Simulation summary

r2SCAN ΔSCF on r2SCAN+rVV10 geometries predicts that a surface O atom (bonded to Si, and to Si of the adsorbate; 0.4 Å below the adsorbate-free surface's top heavy atom) beside the adsorbed product of the step O-H* + SiMe3(OEt) → O-SiMe2(OEt)* + CH4 on amorphous SiO2 with 4.1 OH per nm² (coverage 0.69 per nm²) (remark: its lab check passed, but had no case like this; one small patch, and a learned potential made the glass; the surface is metastable, as it has a lower form; the product may have lower forms) has a core-level O 1s binding energy (from the vacuum level of the adsorbate-free surface, calibrated to one measured line) of 537.78 eV, a core-level O 1s binding-energy shift (relative to the substrate's own line) of -0.43 eV, an initial-state part of the O 1s shift (relative to the substrate's own line) of -0.43 eV and a final-state (screening) part of the O 1s shift (relative to the substrate's own line) of 0.00 eV.
HSE06 ΔSCF on r2SCAN+rVV10 geometries gives a surface O atom (bonded to 3 Hf, and to Hf of the adsorbate; 1.4 Å below the adsorbate-free surface's top heavy atom) beside the adsorbed product of the step O-H* + O-Hf(C5H5)(NMe2)2* → (O)2Hf(C5H5)(NMe2)* + HNMe2 (earlier: HfCp(NMe2)3 binds at O-H and loses NMe2 as HNMe2) on hydroxylated monoclinic HfO2(-111), with 2.3 terminal OH and 2.3 bridging OH per nm² (coverage 0.76 per nm²) (remark: its lab check passed, but had no case like this; the product may have lower forms) a core-level O 1s binding energy (from the vacuum level of the adsorbate-free surface, calibrated to one measured line) of 535.32 eV and a core-level O 1s binding-energy shift (relative to the substrate's own line) of 0.13 eV.